First-principles data

Compound & Case & Theory & Remark & Pressure coefficient of the transition level's height above the valence band (+3/+2) [meV/GPa] & Pressure coefficient of the transition level's depth below the conduction band (+3/+2) [meV/GPa] \\
\hline
rhombohedral LAO & N$_{\mathrm{O}}$–N$_{\mathrm{O}}$ pair, most stable configuration of each charge state & DFT-r2SCAN & rough, as the host's stress is far from linear; not checked against measurements & -29 & 23 \\